Q: What does PBEsol+D3(BJ) give for a two-dimensional structure of As2Sb2SeTe5 (Pm) (thickness of 2 layers) (remark: doubtful)?
A: The EA is 4.12 eV.

Q: What does GGA-PBE give for a neutral Cu vacancy in Mg2AuCu3 (R-3m) (under -0.75% of biaxial strain in the (0001) plane ({111} on the underlying cubic axes), 24-atom cell, from the pure elements)?
A: The ΔEf is 0.71 eV.